DFT results

| crystal | space group | case | method | calculated bandgap [eV] | observed |
|---|---|---|---|---|---|
| TiSiN2O | Cc | - | DFT (r2SCAN) | 2.82 | - |
| NiPtO4 | - | two-dimensional structure, +4% biaxial strain in its plane | DFT (r2SCAN) | 0.69 | - |
| hafnium titanate | Pc | -1.5% biaxial strain in the (010) plane | DFT-PBE | 3.24 | HfTiO4 (orthorhombic, Pbcn): optical gap 3.42 eV (film, as deposited, indirect allowed transition, XPS Hf:Ti 0.48:0.52, optical absorption) |
| calcite-type nickel carbonate | - | +2% uniaxial strain along [11-20] | revTPSS | 2.06 | - |